With harmonic transition-state theory on RPBE//rev-vdW-DF2, we obtain for the step c-[CH2CH2CHCHCH](ad) → CpH(ad) + H(ad) on the (100) facet of Ir a log10 of the forward rate constant in s⁻¹ at 200 °C of 11.7, a log10 of the forward rate constant in s⁻¹ at 300 °C of 12.0, a log10 of the forward rate constant in s⁻¹ at 400 °C of 12.2 and a log10 of the reverse rate coefficient in s⁻¹ per surface site at 300 °C, for unit coverages of the reacting species of 5.2.